Simulation summary

CuP10 (space group #2) by r²SCAN+rVV10//rev-vdW-DF2 (remark: not checked against measurements) -> ΔE_f (from solid Cu and black phosphorus) -0.07 eV per atom
Si0.5Ge0.5(100)-(2×1), with one H on each dimer atom, etch step (*Ge)2(*SiH)GeH + HF(g) → (*Ge)(*SiH)GeHF + *GeH (HF breaking the Ge-Ge back bond), surface unit cell of 1.22 nm² by HSE06-D3(BJ)//r²SCAN+rVV10 (remark: r2SCAN+rVV10 missed its lab check on barriers; one random arrangement of the alloy) -> activation energy from the adsorbed state 1.85 eV, E_TS − E_separated reactants 1.66 eV, E_b,rev 1.17 eV, highest overall barrier between any state and a later state on the energy profile 1.85 eV
regular network Si-O bond near the interface of a-InGaZnO4 with an a-SiO2 overlayer, 0.4 Å into the amorphous InGaZnO4 from interface 1, total charge 0, reaction: among the atoms of Si-O + a free H atom, a step that breaks In-O, In-O and Zn-O and forms In-O, Zn-O, Zn-O and O-H by HSE (remark: one path at one site in one model; a more direct path may be much lower; not checked against measurements) -> E_TS − E_IS 0.25 eV
the reaction SiH4* + Cl* → SiH3* + HCl* on Si-terminated NbSi2(10-12) by harmonic transition-state theory on optB88-vdW//rev-vdW-DF2 (remark: the same calculation in rev-vdW-DF2 missed its lab check on barriers; only an estimate, as no saddle converged) -> log10 of the site-normalized forward rate constant in s⁻¹ at unit coverages, 200 °C -0.1, log10 of the site-normalized forward rate constant in s⁻¹ at unit coverages, 300 °C 2.3, log10 of the site-normalized forward rate constant in s⁻¹ at unit coverages, 400 °C 4.1, log₁₀(k_−1/s⁻¹), reverse step, per site with θ = 1 for each reacting adsorbate, T = 300 °C 9.5
gaseous Me2SO2, name: dimethyl sulfone by ωB97X-D3(BJ) -> bond distance d(C–H) 1.089 angstrom, bond distance d(S–C) 1.772 angstrom, bond distance d(S–O) 1.438 angstrom
interstitial palladium within the layer of free-standing single-layer 2H-MoS2 by dielectric-dependent range-separated hybrid r²SCAN (remark: the same atoms are lower as another defect; such values missed their lab check) -> E(2+/+) - E_VBM 0.18 eV, E_CBM - E(2+/+) 2.57 eV, absolute (+2/+1) transition level (vacuum level = 0) -6.47 eV, E(+/0) - E_VBM 1.12 eV, E_CBM - E(+/0) 1.64 eV, absolute (+1/0) transition level (vacuum level = 0) -5.54 eV
amorphous multicomponent oxide with In, Ga and Zn cations in a mole ratio of 3:2:1, Zn atom (bonded to 4 O; 2.65 Å from the defect) at interstitial H (charge -1; as a hydroxyl; nearest metals Ga at 2.4 Å, Zn at 2.6 Å, In at 2.7 Å, Ga at 2.8 Å and In at 2.9 Å) by r²SCAN (remark: such values missed their lab check; a learned potential made the glass; it may ionize in a larger cell; metals trap two of the electrons, and in HSE06 such forms are almost never as stable as charge +1) -> C_Q (e²qQ/h) of ⁶⁷Zn 17.8 MHz, quadrupolar asymmetry parameter η_Q 0.14
elementary step CH3CCHC* + * → CH2CCHC* + H* on Ni(111) by optB88-vdW//rev-vdW-DF2 (remark: not checked against measurements) -> energy change of the surface reaction, each species adsorbed on its own -0.03 eV
gas-phase dissociative electron attachment e⁻ + TiMe → Ti⁻ + CH3 by ωB97M-V//ωB97X-D3(BJ) (remark: not checked against measurements) -> thermochemical reaction threshold ΔE(0 K) 2.05 eV
amorphous multicomponent oxide with In, Ga and Zn cations in a mole ratio of 2:1:2, Ga atom (bonded to 4 O; 3.94 Å from the defect) at an O vacancy holding one H (charge +1; as H on metal; the missing O was bonded to 2 In and 2 Zn; nearest metals Zn at 1.8 Å, Zn at 1.9 Å, In at 2.2 Å, In at 2.6 Å and Ga at 3.4 Å) by r²SCAN (remark: such values missed their lab check; a learned potential made the glass) -> C_Q(⁷¹Ga) -9.1 MHz, quadrupolar asymmetry parameter η_Q 0.60
bond cleavage in gaseous ZrOCl2⁻ yielding ZrOCl⁻ and a neutral Cl atom by ωB97M-V//ωB97X-D3(BJ) (remark: not checked against measurements; spin-contaminated) -> reaction energy for dissociation at 0 K 5.58 eV
atomic N adsorbed on bare Ta(110), coverage 0.81 per nm² by RPA@PBEsol//r²SCAN+rVV10 (remark: not checked against measurements) -> E_slab+ads − E_slab − E_ads,free -7.83 eV
GaP (space group #216), Ti_Ga at the ISF on the (111) plane, +1 charge state, referenced to the corresponding bulk site on the energetically favored side of the polar fault by r²SCAN (VASP) (remark: not checked against measurements; uncertain by about 0.005 eV from the potential step across the fault) -> E_seg (hexagonal stacking, 0.4 Å from the fault midplane toward the cation face) -0.081 eV, site energy E_site in hexagonal (ABA) stacking at a distance of 2.8 Å from the central plane of the fault in the anion-face direction -0.056 eV, segregation energy in a cubic-stacked layer 3.6 Å from the fault centre towards the cation face -0.034 eV, E_site (cubic stacking, 5.9 Å from the fault midplane toward the anion face) -0.002 eV, segregation energy in a cubic-stacked layer 9.9 Å from the fault centre towards the cation face 0.003 eV
gaseous Si(iPr)F3, name: trifluoro(isopropyl)silane by binary-encounter-Bethe (BEB) theory on Hartree-Fock orbitals with an ωB97M-V threshold (remark: not checked against measurements) -> peak value of the total electron ionisation cross-section Q_ion 12.2 Å², electron energy at the ionization cross section maximum 92 eV
low quartz (SiO2), point defect B_Si, total magnetic moment 2 μB for q = +1 and 1 μB for q = 0, metastable configuration at q = +1 by DD-r²SCAN + one-dimensional multiphonon theory with HSE06 coupling (remark: the same atoms are lower as another defect; the carrier changes its orbital on the way; from an extrapolated curve; near or past the s-wave limit, so it only shows fast capture; such values missed their lab check badly, and real capture can be far faster) -> hole trapping cross-section at 300 K, direct multiphonon mechanism, trap charge 0 before capture 2e-14 cm²
AlN (10-10) surface, NH2:Al = 1:1 and H:N = 1:1 in the top layer, NH2 on Al and H on N, reaction N-H* + AlCl3 → N-AlCl2* + HCl (first ligand exchange), surface cell area 0.93 nm² by ωB97M-V//r²SCAN+rVV10 (remark: not checked against measurements) -> adsorption energy before reaction (negative if bound) -2.50 eV, E_rxn (separated products vs. separated reactants) -1.06 eV, reaction energy for the lowest-energy site found, between separated reactants and separated products -1.62 eV, energy of the adsorbed products relative to the separated reactants, before desorption -2.16 eV, energy of desorption of the gaseous product 1.11 eV
Si(100)-(2×1) with 0.5 ML NH2 and 0.5 ML H (one of each on every dimer, NH2 all on one side of the row), band of the bend of SiH bonded to three Si (mixed with the Si-N stretch of NH2 bonded to Si; 7 modes per cell) at the reacting site after the step N-H* + HfCl4 → N-HfCl3* + HCl, 1.2 nm² supercell by GGA-PBEsol (remark: not checked against measurements; the product may have lower forms; less sure, as it couples to atoms that were held) -> out-of-plane IR intensity per cell 2.6 km/mol
FSG (SiOF) with 7 at.% F (modeled as Si36F8O68), reaction Si-O + NH3 → Si-NH2 + H-O of one molecule with one Si-O bond, a single typical 1.62 Å bond between the attacked Si (bound to 4 O) and the leaving O (bound to 2 Si, bond angle 142°) by rev-vdW-DF2 on r²SCAN+rVV10 geometries (remark: barely checked against measurements; the glass is a bond-switching model; other bonds change too; probably about 0.2 eV too low, to judge by coupled cluster on molecules; includes the molecule's move from another atom, where it may react more easily) -> reaction barrier measured from the molecule's most stable state beside the bond 1.63 eV
a-InGaZnO4 (cooling rate 270 K/ps), In atom (with a share of the trapped electrons; neighbours O at 2.17, 2.25 and 2.48 Å; nearest metal Zn at 2.65 Å; 3.49 Å from the defect) at interstitial H (charge -1; as a hydroxyl; nearest metals Ga at 2.5 Å, Zn at 2.6 Å, Zn at 2.7 Å, In at 2.7 Å and Zn at 2.8 Å) by r²SCAN (remark: not checked against measurements; a learned potential made the glass; it may ionize in a larger cell; metals trap two of the electrons, and in HSE06 such forms are almost never as stable as charge +1; includes a lasting rearrangement of the glass; without the cell's charged background, about 0.2 eV higher per unit of positive charge; with the core hole its sign may differ) -> initial-state In 1s core-level binding energy shift relative to the In average in the defect-free film 0.29 eV, initial-state In 1s core-level shift (CLS) from the same atom's binding energy in the pristine structure 0.43 eV
gas-phase dissociation GeMeF3 → GeF3 + CH3 by PBE0-D3(BJ)//ωB97X-D3(BJ) (remark: not checked against measurements) -> bond dissociation energy D_0 3.58 eV
SiMe2(NMe2)2 adsorbed on amorphous Si3N4 with 4.3 NH2 and 4.3 NH per nm², adsorbed without dissociation, 0.86/nm² by RPBE-D3//r²SCAN+rVV10 (remark: not checked against measurements; one small patch, and a learned potential made the glass; the surface is metastable, as it has a lower form) -> E_slab+ads − E_slab − E_ads,free -0.81 eV
tetragonal ZrO2:Si (P42/nmc, Si at 6.25% of cations), polar-phase (001) in-plane lattice, ε_∥ = +1%, this phase in its lowest-energy epitaxial orientation, single quasirandom Zr30Si2O64 supercell by r²SCAN+rVV10 (remark: the tetragonal cell is distorted, and is tetragonal only on average) -> mean Born effective charge on Si atoms 3.93 e, mean Born effective charge on Zr atoms 5.33 e, mean Born effective charge on O atoms -2.62 e
P-3m1 Pt2Al3(01-12) with one adsorbed H atom per cell, 151 Å² surface cell by r²SCAN -> mean Al-H bond length between added atoms and substrate 1.79 angstrom
C (space group Fd-3m), K on C's site, charge +1, 2 unpaired electrons by HSE (remark: from a small supercell, whose images affect the defect strongly; rough, as it relaxed to another structure than r2SCAN's; that move may be an artifact of one k-point; one k-point may split these falsely by several percent) -> on-site IFC of K (softest axis) 22.8 eV/Å², on-site IFC of K (intermediate axis) 22.9 eV/Å², on-site force constant of K along the stiffest direction 24.4 eV/Å²
perovskite CaTiO3 with 4 Ca replaced by La and 4 Ti by Al in a supercell of 8 formula units, space group P1, single quasi-random configuration, relaxed stress-free cell, referred to pseudocubic axes a ≤ b ≤ c by GGA-PBEsol (remark: the same calculation in PBEsol on the r2SCAN+rVV10 structure missed its lab check) -> high-frequency dielectric constant along a 5.26, optical dielectric constant along the b axis 5.25, cc component of the high-frequency dielectric tensor ε_∞ 5.31
4H-SiC (000-1) surface with the remaining sites H-covered, reaction NH3(g) → NH2* + H* (dissociative adsorption) at two neighbouring top atoms (bare C and bare C), surface cell area 0.98 nm² by ωB97M-V//r²SCAN+rVV10 (remark: not checked against measurements) -> adsorption energy before reaction (negative if bound) -1.38 eV, reaction energy relative to the separated reactants -3.39 eV
Ge(100) slab with Cl surface coverage of 6.3 atoms per square nanometre, built from the bare p(2×2) surface with buckled dimers, reaction Cl(g) → Cl(surface), surface unit cell of 1.28 nm² by r²SCAN+rVV10 (remark: this method missed its lab check on metals) -> average ΔE of reaction over the coverage range from zero to the present coverage -3.55 eV
Zn-Zr co-doped wurtzite AlN with 25% Zn and 25% Zr on the cation sites, stress-free, Al24Zn12Zr12N48 SQS supercell, one configuration by HSE -> clamped static relative permittivity perpendicular to the c axis 10.87, ε_33^S (static) 18.16
oxidation of the Ge–Si bond in the SiGe cluster model Ge(SiH3)2F-SiH3 by H2O2 in aqueous solution, multistep oxidation in 1 M etchant with 3 extra explicit solvent waters by ωB97M-V/C-PCM//B3LYP-D4 (remark: this method missed its lab check) -> G(reactant complex) − G(separated reactants) at 25 °C 22.8 kJ mol⁻¹, first transition-state Gibbs energy referenced to infinitely separated reactants (silicon–oxygen bond formation and 2 hydrogen transfers, 25 °C) 97.3 kJ mol⁻¹, ΔG(INT) vs. separated reactants (bond intact, 25 °C) 90.7 kJ mol⁻¹, Gibbs energy of the second transition state relative to the separated reactants (Ge-O forms, Ge-Si breaks, O-O breaks and 2 H transfers, 25 °C) 108.9 kJ/mol, ΔG(separated reactants → product complex) at 25 °C -424.0 kJ mol⁻¹
gaseous Al(PH3), name: (phosphine)aluminium by ωB97X-D3(BJ) -> Al–P interatomic distance 2.564 angstrom
amorphous multicomponent oxide with In, Ga and Zn cations in a mole ratio of 2:3:1, O atom (bonded to 2 In and 1 Zn; to 2 In, 1 Ga and 1 Zn without the defect; 2.61 Å from the defect) at an O vacancy holding one H (charge -1; as H on metal; the missing O was bonded to 2 In, 1 Ga and 1 Zn; nearest metals In at 1.5 Å, In at 1.8 Å, In at 2.6 Å, In at 2.8 Å and Ga at 3.4 Å) by r²SCAN (remark: not checked against measurements; a learned potential made the glass; metals trap two of the electrons, and in HSE06 such forms are almost never as stable as charge +1; without the cell's charged background, about 0.2 eV higher per unit of positive charge; with the core hole its sign may differ) -> initial-state O 1s core-level binding energy shift relative to the O average in the defect-free film -0.55 eV, initial-state O 1s core-level shift (CLS) from the same atom's binding energy in the pristine structure -0.49 eV
reaction in water with H2O2 and V(O)(OH)2(OV(O)(OH)2) as reactants and V(O)(OH)3 and V(O)(OH)2(OOH) as products, in pure water, 1 M undissociated molecules, continuum solvation only by ωB97M-V/SMD//B3LYP-D4 (remark: checked against only a few measurements) -> Gibbs free energy of reaction at 25 °C 6.6 kJ mol⁻¹, reaction electronic energy 9.8 kJ mol⁻¹